First-principles data

At the PBEsol level, Mn2MoN in P-6m2, No. 187 shows a mean density of states in a window of roughly ±0.2 eV centred on E_F of 0.925 states/eV per atom, a Fermi-surface average of v_F of 2.327 10⁵ m/s, a spin polarization ratio near the Fermi energy of -5.39 % and a maximum site-projected spin moment of 0.280 Bohr magnetons.